Simulation summary

- thermal atomic layer deposition of TiSi2 from TiF4 and then SiH4 on the silicon-terminated C54-TiSi2(111) surface, doses: 10 Pa for 2 s then 100 Pa for 10 s, with 5 s purges: a mean-field microkinetic model on rev-vdW-DF2 (worse than guessing on published processes) (remark: this model missed its lab check; some by-products' volatility is assumed; saturation is unsure, as dense layers rebuild the surface; self-limited growth) net number of Si atoms deposited per unit area per cycle at 300 °C 2.8 atoms/nm², net number of Ti atoms deposited per unit area per cycle at 300 °C 1.4 atoms/nm²
- thermal atomic layer deposition of TaSi2 from TaCl5 followed by SiH3Cl on the Si-terminated TaSi2(10-12) surface, doses: 10 Pa for 2 s then 100 Pa for 10 s, with 5 s purges: a mean-field microkinetic model on optB88-vdW//rev-vdW-DF2 (worse than guessing on published processes) (remark: this model missed its lab check; some by-products' volatility is assumed; saturation is unsure, as dense layers rebuild the surface; self-limited growth) net number of Si atoms deposited per unit area per cycle at 300 °C 1.9 atoms/nm², net number of Ta atoms deposited per unit area per cycle at 300 °C 0.93 atoms/nm²